Within PBEsol, tetragonal NbWO5 [No. 107] is found to have a density of electronic states g(E) within roughly 0.2 eV on either side of the Fermi level of 0.267 states/eV per atom. Within LDA, orthorhombic Ag5AuIn2 [No. 21] (remark: doubtful: the k-mesh, or the interpolation on it, may be too coarse) is found to have a density of electronic states g(E) within roughly 0.2 eV on either side of the Fermi level of 0.293 states/eV per atom.